{"compound": "Ca2MgPt4Sn3", "space_group": "P-4m2", "system": "neutral Sn-on-Pt antisite (site 2 of 3), 30-atom cell", "method": "PBEsol", "N(E) within ~0.4 eV of EF [states/eV per atom]": 0.481}
{"compound": "Mn₂CaNAs", "space_group": "Cmcm", "system": "neutral antisite Mn on the Ca sublattice, 30-atom cell", "method": "PBEsol+DMFT", "maximum long-time d-shell magnetic moment in the paramagnetic phase [μB]": 4.747, "maximum equal-time d-shell moment [μB]": 4.775}
{"compound": "Ta3WCo8", "space_group": "P3m1", "system": "neutral Co vacancy (site 3 of 4), 36-atom cell, from the pure elements", "method": "HSE06", "remark": "doubtful: it includes the strain energy of another functional's geometry", "ΔEf [eV]": -12.59}
{"compound": "SnZnIrSr", "space_group": "R3m", "system": "(112̄0) face, 8.8 Å film", "method": "MACE-MPA-0 (machine-learned potential)", "specific surface energy [J m-2]": 0.74}